Task: estimate the RPBE//r2SCAN+rVV10 result for the removal of one surface atom as LaF3(g) on La2O3 (0001) facet (hexagonal phase, hydroxylated with OH, rearranged) after an areal HF uptake of 6.7 nm⁻² (1.20 nm^2 surface supercell) (remark: not checked against measurements; a rebuilt layer, which a real surface needn't reach; an upper bound).
Answer: minimum removal energy over the sites sampled, any ligands coming from the surface 2.43 eV

Task: estimate the HSE06 on r2SCAN geometries result for 3C-SiC (F-43m) with Pb on 6.25% of the C sites (3.0×10²¹ cm⁻³) (periodic array of neutral dopants, at the undoped r2SCAN lattice, no spin-orbit coupling) (remark: not checked against measurements; the doped cell is a semimetal; the valence band edge is ill-defined).
Answer: theoretical in-gap impurity band centroid above the valence band edge 0.91 eV, theoretical E_bottom(in-gap impurity band) − EV 0.54 eV, theoretical energy above the VBM of the top of the impurity band in the bandgap 1.47 eV, electron occupancy of the impurity band in the bandgap 99 %, Pb character of the in-gap impurity band 32 % and weight of the in-gap impurity band on the neighbors of Pb 22 %

Q: What does rev-vdW-DF2 give for the bond scission of adsorbed NHN that gives N2* and H* on platinum (111) (remark: the saddle is mainly another motion than the bond's breaking)?
A: The N-H separation at the saddle point for the dissociating bond is 1.05 angstrom, the magnitude of the imaginary frequency at the transition state in the rigid-slab approximation is 108 cm⁻¹, the q_Bader(ads) at the TS is -0.07 e and the ZPE(TS) − ZPE(reactant state) is -0.06 eV.

Q: What does HSEsol give for the Ca-Mg pair (Ca(Ga)–Mg(Ga)) in β-gallium oxide (C2/m) (most stable geometry for each charge state) (remark: not checked against measurements)?
A: The lowest eigenvalue of the elastic dipole tensor in charge state 0 (positive for lattice expansion) is 6.6 eV, the second-largest principal component of the elastic dipole tensor for charge state 0 (positive if the defect expands the lattice) is 21.0 eV and the largest eigenvalue of the defect force-dipole tensor at charge 0 (positive when the defect expands the lattice) is 25.1 eV.

Q: What does r2SCAN on r2SCAN+rVV10 geometries give for a surface Ga atom (bonded to 3 O, and to O of the adsorbate; 1.5 Å below the adsorbate-free surface's top heavy atom) beside the adsorbed product of the step O-SnBr3* + H2O → O-SnBr2(OH)* + HBr (earlier: SnBr4 binds at O-H and loses Br as HBr) on amorphous InGaZnO4 with a surface OH density of 6.9 nm⁻² (adsorbed at a surface density of 0.86 × 10¹⁴ per cm²) (remark: one small patch, and a learned potential made the glass; the surface is metastable, as it has a lower form; the product may have lower forms)?
A: The Ga Bader charge (ground state) is 1.91 e and the atoms-in-molecules (AIM) charge on Ga with the core vacancy present and its charge counted is 2.30 e.

Task: estimate the r2SCAN+rVV10 result for Rh(111) + 5.4 I/nm² (adsorbed on the bare surface) (0.75 nm^2 surface supercell) (remark: r2SCAN+rVV10's magnetism here may be an artefact).
Answer: mean QTAIM (Bader) atomic charge in the starting surface, surface Rh subsequently bonded to 1 added I -0.05 e, average Bader charge on surface Rh atoms with 1 added I, after surface modification 0.01 e, avg. Rh-Rh back bond length, surface before modification, intact bonds, surface Rh with 1 added I 2.668 angstrom and post-modification average Rh–Rh back-bond distance (unbroken bonds) at surface Rh sites with 1 added I 2.670 angstrom

Task: estimate the HSE06 result for the Sb-Se pair (Sb(Si)–Se(Si)) in diamond cubic silicon (charge 0, spin 1/2, about C3v symmetry, nucleus: Si with 4 Si at 2.36 Å, 4.46 Å from the atom with the most spin, mean of 3 alike) (remark: probably depends on the cell's size; the isotropic part lacks core polarization).
Answer: isotropic part of the ²⁹Si hyperfine tensor -14.6 MHz and b(²⁹Si) (A∥ = a + 2b) 0.09 MHz

Q: What does RPBE on r2SCAN geometries give for Y diffusion by exchange with a vacancy in nickel monoaluminide (Pm-3m) (substituting for Al, as a complex with a vacant Al site) (remark: not checked against measurements; activation energies built on it missed their lab check)?
A: The migration barrier in all three dimensions is 2.13 eV and the highest saddle-point energy for solute jumps, relative to the most stable solute–vacancy pair is 2.13 eV.

Q: What does r2SCAN+rVV10 give for cation-codoped polar orthorhombic HfO2 containing La (6.25% of cation sites) and Nb (6.25% of cation sites) (in-plane cell vectors of the polar phase's (001) plane scaled by -2% biaxial strain, own orientation of lowest energy, one special quasi-random Hf28La2Nb2O64 cell)?
A: The effective coordination number of oxygen is 3.3 and the d_mean(O), bond length is 2.128 angstrom.

Q: What does B3LYP-D4/C-PCM give for the 1st TS of Ti-O scission in TiO2 wet etching (etchant HF, water solvent, cluster model TiF3-OTi(OH)3) (3 further explicit waters, etchant at 1 mol/L, a path on which the metal first binds the new group; at this point: Ti-F forms and H transfer)?
A: The Ti–O(leaving group) distance is 1.780 angstrom, the modulus of the imaginary frequency ωi is 88 cm⁻¹, the internuclear distance of the nascent Ti–F bond is 2.945 angstrom and the ∠(forming bond, bond to LG) is 72 deg.

Task: estimate the B3LYP-D4/C-PCM result for the second transition state in the aqueous oxidation of the Si-H bond of Si(OSiH3)2(SiH3)-H (a cluster model of silicon's native oxide) by H2O2 with F⁻ (3 further explicit waters, etchant at 1 mol/L, its parts already together, multistep oxidation; at this point: H-O forms, Si-H breaks, O-O breaks and H transfer).
Answer: Si–H(leaving group) distance 1.590 angstrom and modulus of the imaginary frequency ωi 656 cm⁻¹

Task: estimate the r2SCAN+rVV10//rev-vdW-DF2 result for bond cleavage in SiClOCH3* to yield CH3O* and SiCl* on the Si-terminated HfSi(210) slab (bulk cell with b < c < a) (remark: not checked against measurements).
Answer: ΔEr (each adsorbed species calculated separately) 0.07 eV

Task: estimate the r²SCAN result for a free-standing (100) slab, 1.22 nm thick, of PtAl (P2_13) (10-atomic-layer slab, both surfaces Al/Pt-terminated and cut 0.92 Å above the next Al/Pt layer, ordered O adlayer on the top surface at 4.2 atoms/nm²).
Answer: DOS(EF) normalised by the number of atoms in the conductor 0.216 states/(eV atom)

Q: What does r²SCAN give for a regular near-interface Hf-O bond for (100)-oriented orthorhombic Hf0.5Zr0.5O2 on amorphous SiO2 (0.2 Å into the orthorhombic Hf0.5Zr0.5O2 from interface 1, total charge 0, reaction: among the atoms of Hf-O + HF, a step that breaks Zr-O, Hf-O, Hf-O, Hf-O, Si-O and F-H and forms Zr-O, Hf-O, Hf-O, Si-F and O-H) (remark: one path at one site in one model; a more direct path may be much lower; an end point may not be fully relaxed; the path dips below its end; not checked against measurements)?
A: The reverse energy barrier is 1.54 eV.

Task: estimate the r2SCAN ΔSCF on HSE06 geometries result for an O atom (bonded to 2 Si at 1.65 to 1.66 Å with an angle of 137°; 2.9 Å from the defect's centre; 0.4 Å into the Si from the interface) at a Si vacancy (charge +1; spin moment 1 μB; 2.1 Å into the Si from the interface) in a stack of (001)Si/SiO2 structure at 1.5% equibiaxial compressive strain (remark: atoms' shifts narrowly missed their lab check; one small model of the interface; the mean of any spin-split line).
Answer: XPS binding-energy shift of O 1s from the same atom's defect-free value 0.24 eV

Q: What does rev-vdW-DF2 give for the elementary step Si2Cl6* → SiCl2SiCl3* + Cl* on CoSi(100) (Co/Si termination) precovered with 6.8 Cl nm⁻² (cell cross-section 1.17 nm^2)?
A: The Si-Cl separation at the saddle point for the dissociating bond is 2.37 angstrom, the magnitude of the imaginary frequency at the transition state in the rigid-slab approximation is 23 cm⁻¹, the q_Bader(ads) at the TS is -0.36 e and the ZPE(TS) − ZPE(reactant state) is -0.01 eV.